DFT results

According to r²SCAN, hexagonal gallium nitride (GaN) [P63mc] (WZ, (0001)[1-100] shear loading, other σ_ij = 0) has a shortest Ga-N distance (among the unstrained crystal's neighbours, at the highest stress) of 1.9 Å and a longest Ga-N distance (among the unstrained crystal's neighbours, at the highest stress) of 2.09 Å.